Computed values

Crystal & Symmetry & System & Theory & Remark & Magnetic moment [μ_B/atom] \\
\hline
trigonal Mo$_{2}$IrO$_{6}$ & #164 & at 2.5 GPa & PBEsol & not the ground state & 0.41 \\